1. B19 TiAu: LDA (VWN) calculated band gap 0.00 eV
2. WIr₈ (No. 139): PET-OMat-S (machine-learned potential) bulk modulus K 326 GPa
3. ordered Zn₀.₅Cd₀.₅Te (No. 115), -1.5% uniaxial strain along [110]: r2SCAN meta-GGA effective mass of electrons 0.10 m_e
4. SrMnGe (No. 129): DFT-LDA formation energy -0.26 eV atom⁻¹
5. Mo6NiGa (Pm-3): r2SCAN meta-GGA average volume per atom 14.8 A^3/atom
6. Sc₃Ga (No. 139): DFT (PBEsol) density of states within about 0.2 eV of the Fermi energy 1.215 states/eV per atom, mean Fermi speed 1.812 10⁵ m/s, total energy with respect to the P63/mmc structure 51.68 meV per atom
7. ordered Hf₀.₅Zr₀.₅V₂MoC₃ (No. 6): PET-OMat-S (machine-learned potential) formation energy -0.45 eV atom⁻¹
8. Au₃NO₃Se (No. 161): PBEsol+D3(BJ) m_h* (harmonic average over directions) 0.996 m_e
9. ordered LaGaZn₀.₅Cd₀.₅ (No. 164): MACE-MPA-0 (machine-learned potential) formation energy -0.52 eV atom⁻¹
10. CO2 (P21/c): HSE06 hybrid DFT calculated band gap 9.47 eV
11. ErV2 (P6/mmm): MACE-MPA-0 (machine-learned potential) (remark: doubtful: it relaxed to a cell whose proportions differ from the given one's by over 8%; without LO-TO splitting) highest-frequency Γ mode without LO–TO splitting 116 cm-1
12. ordered Ba₀.₅Sr₀.₅RuRh₂In₄ (No. 10): HSE06 hybrid DFT average volume per atom 22.0 A^3/atom
13. Cd₆OTe₅ (No. 156): HSE06 hybrid DFT formation energy -0.53 eV atom⁻¹
14. Mg₅CoS₆ (No. 12): r2SCAN meta-GGA (remark: doubtful: the run may have ended in a false, metastable or unconverged electronic or spin state) formation energy -1.41 eV atom⁻¹
15. ordered Mo₀.₂₅W₀.₇₅S₂ (No. 44): rev-vdW-DF2 average volume per atom 17.9 A^3/atom
16. Sb4SSeTe4, sheet, +1% uniaxial strain along a shortest lattice vector: r2SCAN meta-GGA (remark: doubtful) IP 5.09 eV